initially bare ZrN(100) after substitution of 2.4 N per nm², each by 3 F (lateral cell area of 0.84 nm²) was studied in r2SCAN+rVV10, where its pre-modification mean Bader charge of surface Zr that becomes bonded to 1 added F equals 1.99 e, its Q_Bader (mean, after modification) of surface Zr bonded to 1 added F equals 2.09 e, its mean d(Zr–N) of intact back bonds, pre-modification, surface Zr receiving 1 added F equals 2.264 Å and its average backbond length to N after the modification for surface Zr bound to 1 of the added F (intact backbonds only) equals 2.279 Å.
Within r2SCAN+rVV10, a rearranged form of bare C54-TiSi2(001), after adsorbing 30.6 F per nm² (lateral cell area of 1.57 nm²) (remark: a rebuilt layer, which a real surface needn't reach) is found to have a pre-modification mean Bader charge of surface Si that becomes bonded to 1 added F of -0.60 e, a Q_Bader (mean, after modification) of surface Si bonded to 1 added F of 0.55 e, a mean length of the intact back bonds to Si, Ti before the modification (surface Si bonded to 1 F of the added atoms) of 2.576 Å and a mean length of the intact back bonds to Si, Ti after the modification (surface Si bonded to 1 F of the added atoms) of 2.652 Å.
GaN(10-10) passivated by one OH on each outermost Ga and one H on each outermost N, with 1.0 HCl per nm² adsorbed (lateral cell area of 0.99 nm²) was studied in r2SCAN+rVV10 (remark: a rebuilt layer, which a real surface needn't reach), where its pre-modification mean Bader charge of surface Ga that becomes bonded to 1 added Cl equals 1.75 e, its Q_Bader (mean, after modification) of surface Ga bonded to 1 added Cl equals 1.73 e, its mean d(Ga–N) of intact back bonds, pre-modification, surface Ga receiving 1 added Cl equals 1.943 Å and its average backbond length to N after the modification for surface Ga bound to 1 of the added Cl (intact backbonds only) equals 1.921 Å.
initially bare 4H-SiC(11-20) after adsorption of 11.2 HF per nm² (lateral cell area of 1.07 nm²) was studied in r2SCAN+rVV10 (remark: a rebuilt layer, which a real surface needn't reach), where its average Bader charge before modification on lifted surface C bonded to 2 added H equals -2.74 e, its mean Bader charge after the modification, lifted surface C bonded to 2 H of the added atoms equals -1.53 e, its avg. C–Si backbond length, pre-modification (only bonds left intact, raised surface C with 2 added H attached) equals 1.761 Å and its mean bond length after surface treatment for the retained back bonds to silicon of a lifted surface carbon atom binding 2 added H equals 1.842 Å.